Simulation summary

When Nd2NiO4 (Cmce) is calculated with r²SCAN+U, the effective mass of electrons is 0.94 m_e.